Computed values

When the initial uptake of GaCl3 with no inhibitor on bare TiN(100) versus amorphous SiO2 with 4.1 OH per nm² (p_precursor = 10 Pa) is calculated with transition-state theory on rev-vdW-DF2//r²SCAN+rVV10 (no better than guessing on published processes) (remark: this method missed its lab check on sticking probabilities; first steps on ideal surfaces, not a film's selectivity; one patch of a glass that a learned potential made; the slab has a lower form; this approach missed its lab check on selectivity; uptake on TiN(100) may be too high), the log10 of the uptake rate on TiN(100) over that on SiO2 (150 °C) is 1.0, the log10 of the uptake rate on TiN(100) over that on SiO2 (250 °C) is 1.5 and the log10 of the uptake rate on TiN(100) over that on SiO2 (350 °C) is 2.0.
We ran scalar-relativistic LDA on a two-atom system of uncharged Ar and Lu in free space (lowest-lying state found, classical elastic scattering, repulsive part of the interaction, vs. relative kinetic energy) (remark: not checked against measurements) and found that its momentum-transfer cross section (at 100 eV) is 4.24 Å², its momentum-transfer cross section (at 300 eV) is 2.56 Å², its momentum-transfer cross section (at 1000 eV) is 1.35 Å² and its momentum-transfer cross section (at 3000 eV) is 0.704 Å².
We ran HSE06 ΔSCF on r²SCAN+rVV10 geometries on a C atom (bonded to H, O and 2 C) of intact adsorbed iPrOH on a-Al2O3 (7.2 OH/nm²) (coverage = 0.90/nm2) (remark: not checked against measurements; one small patch, and a learned potential made the glass; the surface is metastable, as it has a lower form) and found that its core-level C 1s binding-energy shift (relative to C bonded to H, O and 2 C in gaseous iPrOH) is 0.35 eV.
We ran r²SCAN ΔSCF on r²SCAN+rVV10 geometries on an O atom (bonded to H and O) of intact adsorbed H2O2 on clean RuAl(110) (coverage = 1.00/nm2) (remark: not checked against measurements; at best metastable, as a reacted form is lower) and found that its core-level O 1s binding-energy shift (relative to O bonded to H and O in gaseous H2O2, after adding the adsorbate-free surface's work function) is -4.45 eV, its initial-state part of the O 1s shift (relative to O bonded to H and O in gaseous H2O2, after adding the adsorbate-free surface's work function) is 0.52 eV and its final-state (screening) part of the O 1s shift (relative to O bonded to H and O in gaseous H2O2, after adding the adsorbate-free surface's work function) is -4.97 eV.
When HfCl4 adsorbed on a full inhibitor layer of (3-aminopropyl)triethoxysilane (bound by APTES + H* → SiC7H18NO2* + C2H6O; 1.4 per nm²) on a-SiO2 (4.1 OH/nm²) (slab cell with a surface area of 1.45 nm²) is calculated with optB88-vdW//r²SCAN+rVV10 (remark: not checked against measurements; one patch of a glass that a learned potential made; the slab has a lower form), the molecular adsorption energy (negative if bound) is -0.88 eV.
When a single N-for-O substitution in a low-density model of amorphous InGaZnO4 at 5.53 g/cm³ (at an O site originally bonded to Ga at 1.88 Å, Zn at 1.99 Å, Ga at 2.02 Å, In at 2.31 Å, Fermi level at the conduction band minimum, against ½N2 and ½O2) is calculated with r2SCAN (remark: a learned potential made the glass; not checked against measurements, and a related check on crystals missed; one site in one model), the formation energy (charge +1) is 5.11 eV and the formation energy (charge -1) is 3.74 eV.
When gaseous CH3CC is calculated with ωB97M-V//ωB97X-D3(BJ) (remark: not checked against measurements), the adiabatic ionization energy (the cation is rearranged) is 8.31 eV.
We ran r²SCAN + SOC + Boltzmann transport with a constant relaxation time on tetragonal pentamolybdenum trisilicide (r²SCAN geometry) (remark: the same calculation in r2SCAN missed its lab check on Hall coefficients for a constant mean free path) and found that its ordinary weak-field Hall coefficient at 295 K (negative if electron-like) (field along a) is -1.30 ×10⁻¹⁰ m³/C, its ordinary weak-field Hall coefficient at 295 K (negative if electron-like) (field along c) is 2.26 ×10⁻¹⁰ m³/C and its ordinary weak-field Hall coefficient at 295 K (negative if electron-like) (averaged over directions) is -0.112 ×10⁻¹⁰ m³/C.
When the gas-phase dissociation BMe2(iPr) → BMe(iPr) + CH3 is calculated with PBE0-D3(BJ)//ωB97X-D3(BJ) (remark: not checked against measurements), the bond dissociation energy at 0 K is 4.28 eV.
We ran scalar-relativistic LDA on an isolated system of two neutral arsenic atoms (lowest-lying state found, measured from the free-atom dissociation limit) (remark: not checked against measurements) and found that its interaction energy (0.6 Å apart) is 967.5 eV, its interaction energy (0.7 Å apart) is 550.3 eV, its interaction energy (0.8 Å apart) is 310.7 eV, its interaction energy (0.9 Å apart) is 183.7 eV, its interaction energy (1 Å apart) is 112.8 eV and its interaction energy (1.1 Å apart) is 70.52 eV.
We ran r²SCAN+rVV10 on anatase TiO2 with 2 B for Ti and 1 O vacancy in 12 formula units (lowest arrangement found, stress-free, space group P1, the ideal anatase cell's axes a ≤ b) (remark: not checked against measurements) and found that its lattice constant a is 3.779 Å, its lattice constant b is 3.795 Å, its lattice constant c is 9.544 Å, its volume per formula unit is 34.20 Å³ and its largest deviation of a cell angle from 90° is 1.5 degrees.
We ran rev-vdW-DF2//r²SCAN+rVV10 on the reaction O-H* + GaEt3 → O-GaEt2* + C2H6 (first ligand exchange) on hydroxylated wurtzite ZnO(0001), OH_br density = 5.6 nm⁻² (br = bridging) (lateral cell area of 1.08 nm²) (remark: not checked against measurements; the polar slab has an unscreened field) and found that its adsorption energy before reaction (negative if bound) is -1.41 eV, its reaction energy (from the separated reactants to the separated products) is -2.06 eV, its reaction energy (from the separated reactants to the separated products, at the best site found) is -2.16 eV, its reaction energy (from the separated reactants to the adsorbed products, before desorption) is -2.25 eV and its desorption energy of the gaseous product is 0.19 eV.
When one Re adatom on freestanding monolayer h-BN with a ring vacancy of six atoms whose 6 edge atoms each bear one H is calculated with HSE06+rVV10 on r²SCAN+rVV10 geometries (remark: not checked against measurements; the path didn't fully converge; a trap on the path costs more to leave), the barrier to pass through the sheet from where it lands is 0.25 eV.
We ran HSE06 on O vacancy near the amorphous Al2O3/amorphous In3GaZn2O8 interface (distance to interface 1 = 3.9 Å, in a-In3GaZn2O8, neighbors 1 × Ga, 2 × In, 1 × Zn, E_F − E_VBM(a-In3GaZn2O8) = 0, μ from the O2 molecule) (remark: one site in one model; a charge may be bound only by the small cell; not checked against measurements) and found that its formation energy (charge +1) is 1.02 eV.
We ran rev-vdW-DF2 on an ordered monolayer of the thiol C11H24OS (R-SH → RS* + ½ H2, R = 11-hydroxyundecyl) on bare Ru(0001) substrate (packing density 3.97 molecules/nm², 1 per supercell) and found that its number of gauche bonds in the tails is 0 per cell, its mean number of bonds to the surface is 3 per molecule and its mean bond length from the molecule's S to the surface's Ru is 2.33 Å.
When NiGe2 (Cmce) (r2SCAN structure, axes c < b < a) is calculated with HSE06, the ballistic conductance per area (across the (001) plane) is 0.640 ×10¹⁵ S/m², the ballistic conductance per area (across the (100) plane) is 0.400 ×10¹⁵ S/m², the ballistic conductance per area (across the (010) plane) is 0.644 ×10¹⁵ S/m², the ballistic conductance per area (across the (110) plane) is 0.623 ×10¹⁵ S/m², the ballistic conductance per area (across the (101) plane) is 0.627 ×10¹⁵ S/m² and the ballistic conductance per area (across the (011) plane) is 0.679 ×10¹⁵ S/m².
We ran r2SCAN on Si incorporated on the Y sublattice adjacent to a vacant Y site in cubic yttrium sesquioxide (q = -2, point group C1) and found that its mean distance from Si to 4 O neighbours (for the defect's Si) is 1.677 Å and its net spin moment is 0 μB.
We ran r²SCAN+rVV10 on a Cl atom (in Cl2HSi; bonded to Si, and to Ti of the surface; one of 2 alike) of reacted SiHCl3 (split into Cl2HSi (on Ti) and Cl (on Ti)) on clean TiN(100) (coverage = 0.86/nm2) (remark: other products may be lower) and found that its bond length Cl-Si is 2.22 Å, its bond length Cl-Ti (to the surface) is 2.68 Å and its height above the adsorbate-free surface's top heavy atom is 2.6 Å.
When CH2CHCH2* decomposition to CH2CHCH* + H* over Co/Si-terminated CoSi(100) with 13.7 atoms/nm² of predeposited silicon (lateral cell area: 1.17 nm²) is calculated with RPBE//rev-vdW-DF2 (remark: the surface itself rearranges; the barrier may be far too high, as the path may not begin at the reactant's lowest pose), the reverse activation barrier from the separately adsorbed products is 1.87 eV.
We ran rev-vdW-DF2 on MoO2(HBr)NBr on Mo/N-terminated β-Mo2N(001) (remark: this method missed its lab check) and found that its formation energy (against Mo(s), HBr(g), NH3(g), H2O(g) and H2(g)) is -4.19 eV.
When the gas-phase ion-pair formation e⁻ + As(OMe) → As⁻ + OCH3⁺ (rearranged) + e⁻ is calculated with PBE0-D3(BJ)//ωB97X-D3(BJ) (remark: not checked against measurements), the thermochemical threshold energy at 0 K is 9.20 eV.
When the reaction SnF3Cl(g) → SnF3(g) + Cl(g) is calculated with PBE0-D3(BJ)//ωB97X-D3(BJ) (remark: not checked against measurements), the bond dissociation energy at 0 K is 3.49 eV.
When Y4RuCd (#216) is calculated with r2SCAN, the lattice constant a is 13.621 Å.
When the Ruddlesden–Popper (RP) compound Sr2TiO4 (coherent (001) film at +2% biaxial strain, one I4/mmm domain, ideal R-P cell axes chosen so that a ≤ b, 0 K, strain held constant) is calculated with LDA (remark: the same calculation in r2SCAN+rVV10 missed its lab check; functionals disagree on whether it's polar), the mean static permittivity is 480, the static permittivity normal to the film is 16.9, the static permittivity along a is 710, the static permittivity along b is 710 and the static permittivity along c is 16.9.
We ran transition-state theory on r²SCAN+rVV10 (no better than guessing on published processes) on the initial uptake of SiHCl3 with no inhibitor on bare Si(100), with buckled dimers (p(2×2)) versus amorphous Si2N2O with 1.7 NH2, 3.4 OH and 3.4 NH per nm² (p_precursor = 10 Pa) (remark: this method missed its lab check on sticking probabilities; first steps on ideal surfaces, not a film's selectivity; one patch of a glass that a learned potential made; the slab has a lower form; this approach missed its lab check on selectivity) and found that its log10 of the uptake rate on bare Si over that on Si2N2O (400 °C) is 1.3, its log10 of the uptake rate on bare Si over that on Si2N2O (500 °C) is 1.3 and its log10 of the uptake rate on bare Si over that on Si2N2O (600 °C) is 1.2.
When interstitial H near the interface of amorphous SiO2 on amorphous InGaZnO4 (model 2) (0.4 Å into the amorphous SiO2 from interface 2, bonded to 1 O at charge +1, bonded to 1 Zn at charge -1) is calculated with HSE06 (remark: one site in one model; the H stays a proton, with its electrons on the stack's own atoms; its depth differs with its charge; this method missed its lab check), the effective correlation energy U (charge 0) is -2.48 eV.
When HCl adsorbed on Cl-precovered Mo(110) with 8.0 Cl atoms per nm² (lateral cell area: 1.12 nm²) is calculated with rev-vdW-DF2 (remark: this method missed its lab check on clean surfaces), the adsorption energy (negative if bound) is -0.19 eV.
When the gas-phase reaction HfCl4 + SiH3OSiOSiH3 → Hf(SiCl(OSiH3)2)Cl3 (second reactant: a molecular model of a twofold Si, which is a silylene; surface modeled: silica) is calculated with ωB97X-D3(BJ), the reaction entropy at 298 K and 1 bar is -154.4 J/(mol K) and the zero-point contribution to the reaction enthalpy is 4.7 kJ/mol.
When a C atom (in C2H6N; bonded to 3 H and N; one of 2 alike) of reacted Ta(NMe2)5 (split into C6H18N3Ta (on Si) and 2 × C2H6N (on Si)) on bare Si(100) in the p(2×2) buckled-dimer reconstruction (coverage = 0.85/nm2) is calculated with r²SCAN+rVV10 (remark: other products may be lower), the shortest bond length C-H is 1.09 Å, the longest bond length C-H is 1.10 Å, the bond length C-N is 1.45 Å and the height above the adsorbate-free surface's top heavy atom is 1.5 Å.
We ran rev-vdW-DF2 on r²SCAN+rVV10 geometries on one V atom on a perfect, vacancy-free 1H-WSe2 ML sheet (freestanding) (remark: the same calculation in r2SCAN+rVV10 missed its lab check; the top is a crossing of two electronic states) and found that its energy relative to the free atom (at the transition state for passing through) is -0.67 eV.
We ran HSE06 on r²SCAN geometries on aluminium nitride (#186) (WZ, (10-10)[-12-10] shear loading, other σ_ij = 0) (remark: the same calculation in r2SCAN missed its lab check) and found that its ideal shear strength (estimated at r2SCAN's peak strain) is 19.3 GPa.
We ran ωB97M-V//ωB97X-D3(BJ) on the gas-phase DEA channel WOF4(AsH3) + e⁻ → WF4(AsH3)⁻ (as loosely bound fragments) + O (remark: not checked against measurements; far from the other functionals) and found that its thermochemical threshold energy at 0 K is 5.02 eV.